Q: What does PBEsol ΔSCF on r²SCAN+rVV10 geometries give for a C atom (in C3H5O2; bonded to 3 H and C) of reacted EtCOOH (split into C3H5O2 (on Si) and H (on O)) on dehydrated amorphous SiO₂ surface exposing strained silicon atoms and bearing 1.4 free OH groups per square nanometer (0.69 nm⁻² coverage) (remark: its lab check passed, but had no case like this; one small patch, and a learned potential made the glass; the surface is metastable, as it has a lower form; other products may be lower)?
A: The core-level C 1s binding energy (from the vacuum level of the adsorbate-free surface, calibrated to one measured line) is 291.15 eV.

Q: What does PBEsol ΔSCF on r²SCAN+rVV10 geometries give for a C atom (bonded to 2 O and C) of intact adsorbed EtCOOH on hydroxylated monoclinic HfO2(-111), with 2.3 terminal OH and 2.3 bridging OH per nm² (coverage 0.76 per nm²) (remark: its lab check passed, but had no case like this; at best metastable, as a reacted form is lower; less sure, as electrons probably drifted into a level that the hole pulls down)?
A: The core-level C 1s binding energy (from the vacuum level of the adsorbate-free surface, calibrated to one measured line) is 293.99 eV.

Q: What does HSE06 ΔSCF on r²SCAN+rVV10 geometries give for a C atom (bonded to 3 H and Si; C-Si 1.88 Å) of intact adsorbed SiMe2(NMe2)2 on amorphous Al₂O₃ bearing 7.2 OH groups per square nanometer (0.90 nm⁻² coverage) (remark: its lab check passed, but had no case like this; one small patch, and a learned potential made the glass; the surface is metastable, as it has a lower form)?
A: The core-level C 1s binding energy (from the vacuum level of the adsorbate-free surface, calibrated to one measured line) is 290.28 eV.

Task: estimate the PBEsol ΔSCF on r²SCAN+rVV10 geometries result for a C atom (bonded to 3 H and Al, and to Mo of the surface) of intact adsorbed AlMe3 on Mo(110)-(2×1)-O (θ = 1/2, 3-fold hollow sites) (0.89 nm⁻² coverage) (remark: its lab check passed, but had no case like this; at best metastable, as a reacted form is lower).
Answer: core-level C 1s binding energy (from the Fermi level, calibrated to one measured line) 283.44 eV

Q: What does PBEsol ΔSCF on r²SCAN+rVV10 geometries give for a C atom (in C14H16Ru; bonded to 2 C and Ru, and to 2 Ru of the surface) of reacted Ru(EtCp)2 (split into C14H16Ru (on Ru) and 2 × H (on Ru)) on uncovered (0001) face of ruthenium (0.99 nm⁻² coverage) (remark: its lab check passed, but had no case like this; other products may be lower)?
A: The core-level C 1s binding energy (from the Fermi level, calibrated to one measured line) is 284.49 eV.

Q: What does PBEsol ΔSCF on r²SCAN+rVV10 geometries give for a C atom (in C11H13Hf; bonded to H, 2 C and Hf; one of 10 alike) of reacted HfCp2Me2 (split into C11H13ClHf (with Cl from the slab, with no bond to the surface) and CH3 (on Si)) on Si(100)-(2×1) with two Cl atoms per dimer, one at each end (0.85 nm⁻² coverage) (remark: its lab check passed, but had no case like this; other products may be lower)?
A: The core-level C 1s binding energy (from the vacuum level of the adsorbate-free surface, calibrated to one measured line) is 289.78 eV.

Q: What does r²SCAN ΔSCF on r²SCAN+rVV10 geometries give for a C atom (bonded to O and Ru, and to 3 W of the surface; one of 3 alike) of intact adsorbed tricarbonyl(2,3-dimethylbutadiene)ruthenium on uncovered (110) face of tungsten (0.88 nm⁻² coverage) (remark: its lab check passed, but had no case like this; at best metastable, as a reacted form is lower)?
A: The core-level C 1s binding energy (from the Fermi level, calibrated to one measured line) is 284.73 eV.

Q: What does PBEsol ΔSCF on r²SCAN+rVV10 geometries give for a C atom (in CH3; bonded to 3 H, and to Ir of the surface) of reacted ZnMe2 (split into CH3Zn (on Ir) and CH3 (on Ir)) on Ir(111)-(2×2) with 0.25 ML of O in fcc sites (0.98 nm⁻² coverage) (remark: its lab check passed, but had no case like this; other products may be lower)?
A: The core-level C 1s binding energy (from the Fermi level, calibrated to one measured line) is 282.60 eV.

Q: What does r²SCAN ΔSCF on r²SCAN+rVV10 geometries give for a C atom (in C4H10AlO; bonded to H, O and 2 C) of the adsorbed product of the step N-H* + AlMe2(OiPr) → N-AlMe(OiPr)* + CH4 on β-Si3N4(0001) with 6.0 NH2 and 6.0 NH per nm² (coverage 0.67 per nm²) (remark: its lab check passed, but had no case like this; the product may have lower forms)?
A: The core-level C 1s binding energy (from the vacuum level of the adsorbate-free surface, calibrated to one measured line) is 290.22 eV.